First-principles data

[Ba(C₂H₄NO₂)(H₂O)₈]⁺(aq) (capped square antiprismatic, singlet, ligand bound by 1 carboxyl O; ligand, in any protonation state: glycinate) was studied in B3LYP-D4/C-PCM with 12 explicit outer waters, where its mean coordination bond length ⟨Ba–O(carboxyl)⟩ equals 2.790 Å, its average Ba–OH₂ bond length equals 2.917 Å, its number of solute–H···OH₂ hydrogen bonds to the outer waters equals 13 and its H-bond count with outer waters (solute as acceptor) equals 8.